Computed values

trigonal TiSiC2 in #156; LAK; calculated widest gap near the Fermi level 1.377 eV; calculated gap between filled and empty levels 1.377 eV
tetragonal ordered K0.5Na0.5MgF3 in #123, substitutional oxygen on the fluorine site (2-fold site), with 8.33% oxygen; LDA; calculated widest gap near the Fermi level 4.773 eV; calculated gap between filled and empty levels 0.000 eV